Calculated properties

With DD-PBE0 on HSE06 geometries, we obtain for a nitrogen–gallium defect pair (NAs–GaAs) in GaAs (charge -1, spin 1/2, about C1 symmetry, nucleus: As with 4 Ga at 2.45 to 2.50 Å, 4.0 Å from the atom with the most spin) (remark: the isotropic part lacks core polarization) a Fermi contact hyperfine constant of ⁷⁵As of 49.8 MHz and a ⁷⁵As dipolar hyperfine coupling A<sub>dip</sub> (A∥ = A<sub>iso</sub> + 2A_dip) of 18.5 MHz.